DFT results

Formula & System & Method & Remark & Result \\
\hline
bare Cu(111) surface & reaction Ru(tmm)(CO)3 → Ru(CO)3* + tmm* (Ru(tmm)(CO)3 = tricarbonyl(trimethylenemethane)ruthenium) at a full inhibitor layer of 1,3-diisopropylimidazol-2-ylidene (bound by IiPr → IiPr*; 1.3 per nm²), 1.48 nm² cell, gas at 10 Pa & transition-state theory on r2SCAN+rVV10 & not checked against measurements; from a constrained structure, not a true saddle; the top may be a constrained point on the way into the layer; with estimated vibrations & log10 of the net rate per site in s⁻¹, ignoring competing reactions (150 °C) -10.8; log10 of the net rate per site in s⁻¹, ignoring competing reactions (250 °C) -9.0; log10 of the net rate per site in s⁻¹, ignoring competing reactions (350 °C) -8.0 \\
O-terminated TiN(111) with 1 ML O on the sites of the next N layer and H on 1/3 of the O atoms & reaction O-H* + CoCp(CO)2 → O-Co(CO)2* + CpH (CoCp(CO)2 = dicarbonyl(cyclopentadienyl)cobalt), 0.93 nm² cell, gas at 10 Pa & transition-state theory on r2SCAN+rVV10 & this method missed its lab check on sticking probabilities; a structure isn't fully relaxed; an approximate top, which may be no true saddle; its electronic state is in doubt; the path was followed in a higher electronic state & log10 of the net rate per site in s⁻¹, ignoring competing reactions (150 °C) -1.8; log10 of the net rate per site in s⁻¹, ignoring competing reactions (250 °C) -1.0; log10 of the net rate per site in s⁻¹, ignoring competing reactions (350 °C) -0.6; log10 of the net rate per site in s⁻¹, ignoring competing reactions (450 °C) -0.4 \\
amorphous HfO2 with 6.7 OH per nm² & reaction C8H11O2Si* + H* → C6H6 + C2H6O2Si* at a full inhibitor layer of trimethoxy(phenyl)silane (bound by SiPh(OMe)3 + H* → SiC8H11O2* + CH4O; 2.5 per nm²), 1.19 nm² cell & transition-state theory on rev-vdW-DF2//r2SCAN+rVV10 & r2SCAN+rVV10 missed its lab check on layers' densities and losses; one patch of a glass that a learned potential made; other bonds change too; the loss may only thin the layer; with estimated vibrations & log10 of the net rate per site in s⁻¹, ignoring competing reactions (150 °C) -7.2; log10 of the net rate per site in s⁻¹, ignoring competing reactions (250 °C) -3.4; log10 of the net rate per site in s⁻¹, ignoring competing reactions (350 °C) -0.7; log10 of the net rate per site in s⁻¹, ignoring competing reactions (450 °C) 1.2 \\
amorphous SiO2 film surface with an areal OH density of 4.1/nm² & reaction O-H* + Ru(EtCp)2 → O-Ru(EtCp)* + EtCpH (Ru(EtCp)2 = bis(ethylcyclopentadienyl)ruthenium) at a full inhibitor layer of 2,2,6,6-tetramethyl-3,5-heptanedione (enol) (bound by Hthd + OH* → C11H19O2* + H2O; 1.4 per nm²), less one molecule per cell,, 1.45 nm² cell, gas at 10 Pa & transition-state theory on r2SCAN+rVV10 & not checked against measurements; one patch of a glass that a learned potential made; the product can fall back, so it assumes a further step that takes 1 s; the slab has a lower form; with estimated vibrations & log10 of the net rate per site in s⁻¹, ignoring competing reactions (350 °C) -10.3 \\